W_2/O-TiN(111) (full O layer on the next N sites), energetically preferred 3D or upright adsorption geometry
functional: r2SCAN+rVV10
remark: an idealized termination
shortest W-W bond length in the cluster: 2.26 Å
nearest-neighbor distance to a surface O atom: 1.99 Å
cluster charge by Bader (QTAIM) partitioning: 1.42 e
Hirshfeld-partitioned net spin moment on the supported cluster: 2.8 μ_B
adhesion energy relative to the free cluster frozen in its supported geometry (positive = bound): 3.60 eV

W ad-cluster of 3 atoms on a freestanding MoS2 sheet one layer thick, lacking one in 16 of its top S atoms, most stable flat-lying geometry
functional: r2SCAN+rVV10
remark: the flat form isn't level
shortest W-W bond length in the cluster: 2.36 Å
nearest-neighbor distance to a surface S atom: 2.34 Å
cluster charge by Bader (QTAIM) partitioning: 1.26 e
Hirshfeld-partitioned net spin moment on the supported cluster: 1.4 μ_B
adhesion energy relative to the free cluster frozen in its supported geometry (positive = bound): 7.46 eV

W_4/GaN(10-10) (clean surface), most stable flat-lying geometry
functional: r2SCAN+rVV10
remark: the flat form isn't level
shortest W-W bond length in the cluster: 2.32 Å
nearest-neighbor distance to a surface N atom: 1.90 Å
cluster charge by Bader (QTAIM) partitioning: 2.14 e
Hirshfeld-partitioned net spin moment on the supported cluster: 3.8 μ_B
adhesion energy relative to the free cluster frozen in its supported geometry (positive = bound): 12.56 eV

a 3-atom W cluster on monolayer 1T-PtSe2, lowest flat-lying form
functional: r2SCAN+rVV10
remark: the flat form isn't level
shortest W-W bond length in the cluster: 2.23 Å
nearest-neighbor distance to a surface Se atom: 2.43 Å
cluster charge by Bader (QTAIM) partitioning: 1.33 e
Hirshfeld-partitioned net spin moment on the supported cluster: 0.2 μ_B
adhesion energy relative to the free cluster frozen in its supported geometry (positive = bound): 4.98 eV